r2SCAN+D3(BJ) gives trigonal Ti3S4Te2 (space group P3m1) (on the lattice of Zr3S4Te2) (remark: doubtful) a lowest optical phonon at the zone centre (negative if imaginary) of -66.61 cm⁻¹.